Relaxed structures from a DFT study of these cases:
- an N dangling bond (backed by three Ga) with O in place of the N near the interface of Si3N4 on the polar faces of GaN
- an N dangling bond (backed by three Ga) near the interface of Si3N4 on the polar faces of GaN

They can include metastable forms and reference structures, such as a clean host or a free molecule. Learned potentials proposed many of the starting structures, and made any amorphous part.

A periodic cell (Ga75H20N145OSi50), relaxed in HSE06:
291
Lattice="11.4786 0 0 -0.4415 11.4701 0 -0.2932 -0.2245 23.9293" pbc="T T T"
H 7.293 10.28 0.019
N 10.176 1.213 0.444
N 0.028 6.653 0.537
N 9.188 4.406 0.682
N 7.001 1.964 0.813
N 3.839 2.713 0.836
N 0.762 3.572 0.834
N 6.139 4.986 0.76
N 2.153 8.864 0.843
N 4.308 11.087 0.775
N 1.68 0.425 0.863
N 3.058 5.78 0.883
N 8.323 7.379 0.923
N 5.268 8.082 0.9
O 10.56 9.641 0.947
N 7.446 10.395 1.008
Ga 8.745 2.498 1.253
Ga 9.254 10.967 1.317
Ga 6.543 0.265 1.44
Ga 0.408 1.686 1.365
Ga 5.697 3.174 1.405
Ga 10.953 4.883 1.414
Ga 7.856 5.574 1.449
Ga 4.757 6.263 1.416
Ga 1.783 7.032 1.369
Ga 10.146 7.854 1.351
Ga 0.852 10.187 1.43
Ga 3.378 0.9 1.453
Ga 2.585 4.085 1.465
Ga 3.916 9.339 1.494
Ga 7.003 8.616 1.567
N 0.36 1.745 3.341
N 8.803 2.507 3.269
N 10.971 4.836 3.335
N 10.111 7.845 3.317
N 9.224 10.943 3.302
N 6.539 0.193 3.395
N 3.481 0.95 3.404
N 5.659 3.263 3.366
N 2.574 4.002 3.408
N 7.88 5.554 3.372
N 4.82 6.318 3.386
N 1.695 7.092 3.355
N 3.914 9.364 3.413
N 0.828 10.127 3.391
N 7.008 8.614 3.468
Ga 1.69 0.458 3.997
Ga 10.096 1.239 3.995
Ga 7.017 1.995 3.952
Ga 3.907 2.736 4.027
Ga 0.806 3.513 3.999
Ga 9.214 4.271 3.979
Ga 6.109 5.031 4.017
Ga 3.028 5.807 3.981
Ga -0.048 6.602 4.021
Ga 8.357 7.335 4.019
Ga 2.131 8.86 4.034
Ga 10.534 9.648 3.973
Ga 7.462 10.43 4.01
Ga 5.234 8.084 4.06
Ga 4.35 11.158 4.055
N 7.011 1.987 5.926
N 9.218 4.276 5.931
N 3.026 5.805 5.947
N 10.531 9.648 5.937
N 1.692 0.46 5.967
N 10.097 1.225 5.958
N 3.906 2.743 5.977
N 0.812 3.512 5.954
N 6.12 5.033 5.96
N -0.062 6.583 5.966
N 8.347 7.344 5.96
N 5.231 8.096 5.993
N 2.136 8.874 5.978
N 7.458 10.415 5.961
N 4.347 11.159 5.998
Ga 6.564 0.209 6.599
Ga 3.452 0.966 6.623
Ga 0.383 1.734 6.626
Ga 8.765 2.494 6.584
Ga 5.678 3.244 6.59
Ga 2.581 4.024 6.599
Ga 10.982 4.789 6.592
Ga 7.888 5.553 6.565
Ga 4.788 6.299 6.599
Ga 1.716 7.083 6.597
Ga 10.107 7.879 6.603
Ga 7.008 8.625 6.579
Ga 3.9 9.371 6.616
Ga 0.811 10.151 6.62
Ga 9.22 10.911 6.611
N 8.761 2.497 8.537
N 5.67 3.236 8.541
N 10.994 4.79 8.544
N 7.882 5.564 8.502
N 4.791 6.287 8.546
N 1.72 7.087 8.538
N 6.999 8.627 8.523
N 6.551 0.194 8.561
N 3.45 0.966 8.578
N 0.391 1.728 8.597
N 2.58 4.019 8.557
N 10.111 7.904 8.552
N 3.896 9.356 8.554
N 0.818 10.147 8.591
N 9.217 10.909 8.572
Ga 9.207 4.3 9.129
Ga -0.052 6.6 9.14
Ga 8.337 7.353 9.122
Ga 5.237 8.08 9.142
Ga 10.088 1.228 9.194
Ga 6.995 1.979 9.188
Ga 3.9 2.75 9.216
Ga 0.836 3.515 9.241
Ga 6.131 5.016 9.158
Ga 3.016 5.799 9.201
Ga 2.136 8.858 9.222
Ga 7.445 10.397 9.19
Ga 4.323 11.14 9.178
Ga 1.709 0.441 9.28
Ga 10.548 9.678 9.285
N 8.345 7.375 11.037
N 10.064 1.242 11.134
N 9.201 4.338 11.053
N 6.144 4.981 11.109
N 3.007 5.801 11.146
N -0.059 6.633 11.06
N 5.247 8.042 11.079
N 4.282 11.089 11.114
N 6.994 1.96 11.156
N 3.898 2.756 11.171
N 0.831 3.528 11.236
N 2.147 8.831 11.179
N 7.43 10.392 11.161
N 1.719 0.425 11.26
N 10.555 9.74 11.318
Ga 6.478 0.156 11.719
Ga 8.775 2.562 11.698
Ga 10.962 4.865 11.654
Ga 7.874 5.62 11.716
Ga 4.8 6.247 11.708
Ga 10.091 7.894 11.734
Ga 6.999 8.583 11.706
Ga 3.932 9.277 11.749
Ga 0.355 1.711 11.844
Ga 5.668 3.214 11.775
Ga 1.675 7.05 11.818
Ga 3.491 0.96 11.86
Ga 2.607 4.051 11.923
Ga 9.129 11 11.864
Ga 0.93 10.103 12.007
H 3.742 1.111 13.444
H 0.215 1.518 13.388
N 8.947 2.946 13.55
N 6.108 0.009 13.553
N 10.798 5.193 13.587
N 8.086 5.767 13.631
N 5.016 6.087 13.604
N 9.992 7.809 13.63
N 6.981 8.268 13.595
N 1.396 7.128 13.74
N 4.056 8.669 13.742
N 2.948 4.273 13.802
N 9.026 -0.004 13.94
N 5.575 3.124 13.874
H -0.015 4.53 14.01
N 1.565 9.81 13.96
H 6.544 3.378 14.093
Si 9.157 4.567 14.078
H 4.264 9.601 14.127
Si 8.398 7.407 14.151
Si 5.493 7.597 14.194
Si -0.222 6.83 14.265
Si 4.551 4.638 14.362
H 0.456 2.651 14.465
Si 2.38 8.333 14.482
H 9.322 10.972 14.489
Si 5.608 1.333 14.587
Si 6.961 11.178 14.624
Si 8.841 1.713 14.714
N 0.556 3.394 15.158
N 7.262 1.372 15.289
Si 2.176 3.907 15.273
Si 0.898 10.592 15.256
N 1.524 0.798 15.511
N 9.209 4.319 15.744
N 10.675 10.642 15.678
N 3.366 2.738 15.848
N 4.66 0.463 15.904
N 10.106 1.832 15.908
N 5.691 7.642 15.905
N 8.465 7.849 15.856
N 6.588 10.169 15.926
N -0.394 6.779 16.013
N 4.698 4.826 16.092
Si 10.617 3.455 16.172
N 2.804 8.036 16.17
Si -0.096 0.799 16.283
Si 3.023 1.176 16.282
H 9.047 5.104 16.357
N 1.945 5.25 16.405
Si 7.035 8.582 16.437
Si 9.802 7.575 16.897
Si 4.376 7.923 16.9
N 1.288 10.02 16.894
Si 5.272 10.862 16.917
Si 4.529 3.336 16.986
H 6.409 2.045 17.066
Si 3.44 5.39 17.206
Si 0.488 5.746 17.156
Si -0.364 10.191 17.298
N 4.244 9.573 17.52
N 11.067 4.208 17.614
Si 2.511 9.158 17.596
N 5.683 2.348 17.72
H 6.812 6.038 17.829
N 2.589 1.354 17.927
N 10.3 8.907 17.934
N -0.143 0.307 18.002
N 9.399 6.425 18.089
N 4.06 6.695 18.102
N 6.842 0.115 18.172
N 3.495 3.999 18.206
N 7.08 8.763 18.15
H 2.043 0.613 18.338
N 0.597 6.744 18.588
H 8.74 2.137 18.683
Si 7.926 5.983 18.79
Si 2.673 2.726 18.942
Si 7.364 10.356 18.875
Si 10.062 3.884 19.05
N 9.654 2.202 19.12
Si 5.899 1.272 19.151
N 8.354 4.419 19.335
N 2.111 8.841 19.329
Si 10.367 0.676 19.419
Si 10.562 6.511 19.378
N 8.975 10.667 19.494
Si 10.103 9.291 19.633
Si 6.5 8.118 19.716
Si 4.273 6.273 19.823
Si 1.599 7.263 19.934
N 4.976 -0.071 19.952
N 1.301 3.028 19.971
N 3.815 2.288 20.123
N 10.928 4.974 20.076
N 5.424 4.897 20.178
N 7.492 6.846 20.238
N 2.56 5.858 20.27
N 9.883 7.771 20.319
N 4.893 7.92 20.269
N 6.634 9.749 20.311
N 6.397 2.475 20.363
Si 7.109 4.042 20.434
N 2.138 0.317 20.503
Si 1.123 4.656 20.613
N -0.025 9.885 20.569
Si 1.716 10.06 20.568
Si 3.772 0.725 20.8
Si 4.896 3.358 20.758
Si 4.779 9.735 20.797
N 10.992 0.928 21.136
Si 1.13 1.596 21.053
H -0.39 10.674 21.113
N 0.689 7.361 21.542
Si 8.677 7.361 21.469
H 0.146 8.223 21.499
N 3.137 9.885 21.663
Si 7.253 10.075 21.913
N 8.373 0.261 22.154
N 7.364 4.296 22.172
N 0.766 4.829 22.324
N 8.146 8.704 22.326
N 4.519 3.627 22.416
N 9.541 6.017 22.359
N 5.525 10.144 22.397
H 7.57 0.811 22.475
N 4.07 0.933 22.475
Si 9.812 1.237 22.501
N 1.673 2.299 22.539
N 10.12 3.018 22.53
H 5.489 6.113 22.559
Si -0.175 6.239 22.637
Si 8.971 4.387 22.834
Si 5.788 4.718 22.936
Si 3.426 2.401 23.044
Si 0.375 3.349 23.041
Si 4.05 10.823 22.951
H 7.973 7.333 23.844
H 5.02 7.913 23.812
H 1.904 8.651 23.752

A periodic cell (Ga75H20N145OSi50, charge +1, net moment 1 μB), relaxed in HSE06:
291
Lattice="11.4786 0 0 -0.4415 11.4701 0 -0.2932 -0.2245 23.9293" pbc="T T T"
H 7.268 10.302 0.01
N 10.17 1.215 0.44
N 0.019 6.653 0.534
N 9.186 4.404 0.677
N 6.137 4.987 0.749
N 6.995 1.967 0.804
N 3.835 2.716 0.825
N 0.755 3.571 0.829
N 2.15 8.872 0.827
N 4.306 11.089 0.768
N 1.677 0.431 0.852
N 8.311 7.381 0.909
N 5.262 8.089 0.878
O 10.555 9.643 0.937
N 3.042 5.783 1.035
N 7.437 10.403 0.998
Ga 8.741 2.494 1.251
Ga 10.125 7.863 1.344
Ga 9.245 10.97 1.309
Ga 6.538 0.271 1.44
Ga 3.376 0.889 1.446
Ga 0.391 1.674 1.362
Ga 5.698 3.171 1.404
Ga 10.939 4.878 1.415
Ga 7.866 5.574 1.444
Ga 4.85 6.286 1.426
Ga 1.695 7.102 1.4
Ga 0.838 10.2 1.425
Ga 2.544 3.98 1.492
Ga 3.914 9.351 1.489
Ga 7.007 8.629 1.558
N 0.357 1.745 3.335
N 8.798 2.507 3.264
N 10.966 4.835 3.332
N 1.696 7.085 3.346
N 10.107 7.844 3.308
N 9.219 10.942 3.293
N 6.533 0.195 3.391
N 3.475 0.952 3.395
N 5.652 3.264 3.359
N 2.569 4.01 3.403
N 7.872 5.556 3.363
N 4.801 6.314 3.363
N 3.908 9.364 3.403
N 0.824 10.125 3.381
N 6.999 8.613 3.456
Ga 1.685 0.458 4
Ga 10.089 1.237 3.996
Ga 7.015 1.994 3.956
Ga 3.911 2.728 4.035
Ga 0.788 3.509 4.009
Ga 9.205 4.269 3.981
Ga 6.109 5.024 4.019
Ga 3.022 5.805 4.014
Ga -0.066 6.599 4.026
Ga 8.351 7.337 4.02
Ga 2.129 8.871 4.039
Ga 10.527 9.65 3.974
Ga 7.457 10.432 4.01
Ga 5.23 8.094 4.06
Ga 4.347 11.162 4.056
N 7.006 1.988 5.923
N 9.214 4.277 5.927
N 10.528 9.648 5.931
N 1.689 0.459 5.963
N 10.093 1.225 5.953
N 3.901 2.744 5.973
N 0.81 3.513 5.952
N 6.113 5.036 5.951
N 3.022 5.805 5.951
N -0.063 6.583 5.96
N 8.343 7.345 5.954
N 5.226 8.092 5.983
N 2.132 8.871 5.972
N 7.454 10.414 5.955
N 4.343 11.159 5.993
Ga 6.561 0.209 6.602
Ga 3.448 0.964 6.629
Ga 0.378 1.731 6.631
Ga 8.762 2.493 6.588
Ga 5.675 3.244 6.595
Ga 2.576 4.02 6.612
Ga 10.977 4.789 6.597
Ga 7.885 5.554 6.568
Ga 4.788 6.3 6.61
Ga 1.71 7.086 6.608
Ga 10.102 7.881 6.606
Ga 7.005 8.626 6.581
Ga 3.897 9.372 6.619
Ga 0.806 10.152 6.625
Ga 9.216 10.911 6.614
N 8.759 2.497 8.535
N 5.668 3.237 8.539
N 10.992 4.79 8.541
N 7.88 5.564 8.499
N 4.789 6.287 8.547
N 1.718 7.086 8.539
N 10.109 7.903 8.55
N 6.996 8.626 8.519
N 6.549 0.194 8.558
N 3.448 0.965 8.576
N 0.389 1.728 8.595
N 2.578 4.018 8.559
N 3.894 9.355 8.551
N 0.817 10.146 8.589
N 9.215 10.908 8.57
Ga 9.205 4.299 9.133
Ga -0.055 6.6 9.146
Ga 8.334 7.353 9.126
Ga 5.236 8.081 9.149
Ga 10.086 1.227 9.198
Ga 6.994 1.978 9.191
Ga 3.9 2.749 9.222
Ga 0.834 3.514 9.247
Ga 6.13 5.015 9.164
Ga 3.014 5.799 9.208
Ga 2.135 8.859 9.228
Ga 7.444 10.397 9.193
Ga 4.321 11.14 9.182
Ga 1.708 0.441 9.285
Ga 10.546 9.679 9.29
N 8.345 7.374 11.037
N 10.064 1.241 11.135
N 9.201 4.337 11.053
N 6.144 4.98 11.11
N 3.007 5.801 11.149
N -0.059 6.632 11.062
N 5.248 8.042 11.081
N 4.282 11.088 11.114
N 6.994 1.96 11.155
N 3.898 2.755 11.172
N 0.831 3.527 11.237
N 2.147 8.83 11.18
N 7.43 10.392 11.16
N 1.718 0.424 11.26
N 10.554 9.739 11.318
Ga 6.478 0.155 11.721
Ga 8.775 2.562 11.701
Ga 10.962 4.864 11.658
Ga 7.874 5.619 11.72
Ga 4.8 6.246 11.712
Ga 10.091 7.893 11.737
Ga 7 8.583 11.709
Ga 0.354 1.709 11.848
Ga 5.668 3.213 11.78
Ga 1.675 7.049 11.821
Ga 3.933 9.277 11.754
Ga 3.491 0.959 11.864
Ga 2.607 4.05 11.928
Ga 9.128 11 11.868
Ga 0.93 10.102 12.01
H 3.741 1.109 13.445
H 0.216 1.516 13.392
N 6.11 0.009 13.554
N 8.949 2.945 13.552
N 10.8 5.191 13.59
N 8.088 5.765 13.633
N 5.019 6.086 13.606
N 9.996 7.808 13.632
N 6.984 8.268 13.597
N 1.399 7.126 13.742
N 4.059 8.668 13.743
N 2.951 4.27 13.804
N 9.029 -0.005 13.939
N 5.579 3.122 13.875
H -0.013 4.528 14.013
N 1.568 9.809 13.959
H 6.548 3.377 14.094
Si 9.159 4.566 14.082
H 4.267 9.601 14.129
Si 8.401 7.405 14.152
Si 5.496 7.595 14.196
Si -0.219 6.828 14.266
Si 4.555 4.636 14.364
H 0.457 2.653 14.467
Si 2.383 8.332 14.482
H 9.325 10.97 14.488
Si 5.613 1.332 14.589
Si 6.964 11.176 14.624
Si 8.844 1.712 14.717
N 0.559 3.394 15.164
N 7.265 1.369 15.292
Si 2.18 3.905 15.276
Si 0.902 10.593 15.254
N 1.528 0.799 15.513
N 9.212 4.319 15.748
N 10.679 10.642 15.677
N 4.664 0.463 15.907
N 10.107 1.832 15.912
N 3.372 2.738 15.854
N 5.695 7.639 15.906
N 8.469 7.846 15.859
N 6.592 10.167 15.927
N -0.388 6.777 16.016
N 4.705 4.825 16.095
Si 10.62 3.455 16.177
N 2.808 8.036 16.172
Si -0.093 0.799 16.281
Si 3.027 1.175 16.283
H 9.048 5.105 16.36
N 1.951 5.248 16.409
Si 7.039 8.58 16.435
Si 9.808 7.574 16.896
Si 4.38 7.924 16.9
N 1.292 10.022 16.894
Si 5.276 10.86 16.915
Si 4.536 3.335 16.988
H 6.412 2.042 17.065
Si 3.447 5.388 17.205
Si 0.494 5.745 17.156
Si -0.359 10.19 17.296
N 4.25 9.572 17.524
N 11.072 4.208 17.621
Si 2.516 9.16 17.593
N 5.691 2.347 17.723
H 6.816 6.033 17.831
N 2.593 1.353 17.93
N 10.308 8.904 17.936
N -0.14 0.305 18.003
N 9.406 6.424 18.093
N 4.064 6.694 18.103
N 6.852 0.113 18.172
N 3.505 4.001 18.212
N 7.086 8.759 18.151
H 2.035 0.616 18.333
H 8.764 2.136 18.647
N 0.605 6.738 18.594
Si 7.933 5.981 18.789
Si 2.673 2.727 18.939
Si 7.372 10.352 18.873
Si 5.914 1.267 19.147
N 9.657 2.2 19.128
Si 10.072 3.882 19.057
N 8.363 4.419 19.341
N 2.116 8.842 19.33
Si 10.37 0.673 19.415
Si 10.567 6.51 19.379
N 8.98 10.662 19.499
Si 10.111 9.289 19.632
Si 6.504 8.116 19.712
Si 4.279 6.277 19.818
Si 1.607 7.265 19.931
N 4.983 -0.069 19.953
N 1.3 3.031 19.971
N 3.801 2.296 20.138
N 10.936 4.975 20.092
N 5.43 4.902 20.188
N 7.496 6.845 20.239
N 2.568 5.861 20.281
N 9.893 7.769 20.325
N 4.898 7.92 20.271
N 6.639 9.747 20.311
N 6.392 2.475 20.366
Si 7.111 4.039 20.427
N 2.143 0.315 20.505
Si 1.136 4.66 20.611
N -0.02 9.881 20.575
Si 1.72 10.059 20.566
Si 3.776 0.728 20.793
Si 4.893 3.362 20.752
Si 4.786 9.733 20.792
Si 1.133 1.595 21.046
N 10.995 0.928 21.136
H -0.386 10.668 21.121
Si 8.679 7.364 21.463
H 0.157 8.23 21.505
N 0.698 7.366 21.552
N 3.141 9.881 21.664
Si 7.259 10.071 21.91
N 8.376 0.259 22.151
N 7.368 4.293 22.171
N 0.794 4.839 22.343
N 8.148 8.699 22.333
N 4.509 3.64 22.418
N 9.544 6.015 22.361
N 5.531 10.139 22.399
H 7.571 0.81 22.464
N 4.078 0.933 22.473
Si 9.815 1.235 22.489
N 1.673 2.299 22.538
N 10.127 3.021 22.528
H 5.489 6.119 22.563
Si -0.178 6.242 22.62
Si 8.974 4.388 22.827
Si 5.798 4.717 22.915
Si 4.055 10.82 22.941
Si 3.425 2.396 23.026
Si 0.373 3.346 23.029
H 1.893 8.661 23.735
H 7.964 7.344 23.83
H 5.028 7.933 23.791
